Computed values

Formula & Case & Functional & Remark & Energy of the transition state with respect to the separated reactants [eV] \\
\hline
pristine TiN(100) & reaction [C4H10Si]H* + MoO2Cl2 → [C4H10Si]MoO2Cl* + HCl at a full inhibitor layer of butylsilane (bound by SiH3(nBu) → SiC4H11* + ½ H2; 5.6 per nm²), 1.78 nm² cell & rev-vdW-DF2//r2SCAN+rVV10 & not checked against measurements; the reference layer relaxed to a lower form; the top may be a constrained point on the way into the layer & 2.95 \\